First-principles data

Ag4SeF2 [P2/m] by SevenNet-l3i5 (machine-learned potential) -> energy relative to the I4/mmm structure -70.93 meV/atom
CaO2 [I4_1/amd] by DFT-LDA -> energy relative to the I4/mmm structure 725.0 meV/atom
rock-salt SnTe [Fm-3m] by SCAN (remark: doubtful: it includes the strain energy of another functional's geometry) -> energy relative to the I4/mmm structure -53.25 meV/atom
TiNi3 [P6_3/mmc] by RPA@r2SCAN -> energy relative to the I4/mmm structure -29.15 meV/atom
La2TbAg [Imm2] by HSE (remark: not the ground state; doubtful: it includes the strain energy of another functional's geometry) -> energy relative to the I4/mmm structure 65.48 meV/atom
Ta3Mo4 [R3m] by DFT-LDA (remark: doubtful: it includes the strain energy of another functional's geometry) -> energy relative to the I4/mmm structure 55.81 meV/atom
CaNi2Sb2 [P4/nmm] by r2SCAN+rVV10 (remark: doubtful: it includes the strain energy of another functional's geometry) -> energy relative to the I4/mmm structure -22.93 meV/atom
TaMo6 [Fmmm] by HSE (remark: doubtful) -> energy relative to the I4/mmm structure 65.13 meV/atom